DFT results

At the r2SCAN level, Hf diffusing by the vacancy mechanism in tetragonal Ru$_{2}$Al$_{3}$ (space group I4/mmm) (starting from an Hf_Ru–V_Ru pair, whose minimum-energy arrangement puts Hf on the Al sublattice) shows a Bader charge of Hf (in the lowest state) of 1.52 e, a magnetic moment of Hf (in the lowest state) of 0 μB, a relaxation volume (in the lowest state) of 8.8 Å³, a shortest Hf-Ru distance (in the lowest state) of 2.64 Å and a shortest Hf-Al distance (in the lowest state) of 2.79 Å.
At the HSE06 level, an O vacancy near the interface of ZrO2/SiO2 on Si(001) (3.7 Å into the amorphous ZrO2 from interface 3, the second interface of SiO2 with ZrO2, at a site bonded to 3 Zr) (remark: one site in one model; a metastable level; a lower structure may be missing; this method missed its lab check; includes rebonding) shows a vertical level above valence band of Si (charge +2 to +1) of 2.02 eV, a relaxation energy after the vertical transition (charge +2 to +1) of 1.41 eV and a mass-weighted displacement ΔQ between the charge states (+2/+1) of 13.8 amu^½ Å.
According to HSE06, H_i near the SiO$_{2}$/Si-strained Si$_{0.5}$Ge$_{0.5}$(001) interface (host a-SiO$_{2}$, depth from interface 2: 1.1 Å, bonded neighbors: 2 Si at q = +1, 1 Si at q = -1) (remark: one site in one model; its rebonding leaves an atom further out short of a bond; its depth differs with its charge; this method missed its lab check) has a transition level above valence band of amorphous SiO2 (0/-1) of 4.88 eV and a transition level below conduction band of amorphous SiO2 (0/-1) of 2.59 eV.
According to PBEsol, the perovskite modification of PbTiO$_{3}$ ((110)-oriented film under 0% epitaxial strain, P1 symmetry, pseudocubic axes a ≤ b, monodomain at 0 K and fixed strain) (remark: the same calculation in r2SCAN+rVV10 missed its lab check; the cell is polar, so this may be a frozen ferroelectric's response) has a mean static permittivity of 141, a static permittivity normal to the film of 90.6, a static permittivity along a of 123, a static permittivity along b of 51.2 and a static permittivity along c of 247.
According to PBEsol with a finer k-mesh on r²SCAN+rVV10 geometries, a shorted capacitor of polar (Pca21) Hf0.5Zr0.5O2 (001) between Mo(110) electrodes (8 cation planes thick, ordered alloy, bcc Mo strained to fit the film, abrupt single-domain model, polarization counted from cubic fluorite, with 1/2 N added for each outermost cation at its top interface, at the top electrode) (remark: the same calculation in r2SCAN+rVV10 missed its lab check; includes any change in the interface's bonding) has a change in the electron barrier on polarization switching (pointing away from the electrode minus toward it) of -0.29 eV.
At the PBEsol level, a lone Cr ad-atom directly on MgO(100), with no layer in between (remark: the same calculation in r2SCAN+rVV10 missed its lab check on metal adatoms) shows an adsorption energy from the free atom (negative if bound) of -0.646 eV.
At the LDA level, Y-doped monoclinic Hf$_{0.5}$Zr$_{0.5}$O$_{2}$ (P21/c) with Y on 12.5% of cation sites and charge-compensating vacancies on 3.12% of O sites (lattice-matched to the polar phase's (001) plane under 0% biaxial strain, own minimum-energy orientation, cation disorder from a single Hf$_{14}$Zr$_{14}$Y$_{4}$O$_{62}$ SQS) (remark: not checked against measurements) shows an energy relative to the polar Pca21 film of -8.9 meV per formula unit.
According to DD-RSH-CAM, Fe in an interstitial position in tetragonal ordered Ga$_{0.5}$Al$_{0.5}$Sb (space group P$\bar{4}$m2) (ordered phase of the alloy) has a distance from the Fe atom to its nearest neighbour, Sb (charge +2) of 2.74 Å and a distance from the Fe atom to its nearest neighbour, Ga (charge +1) of 2.65 Å.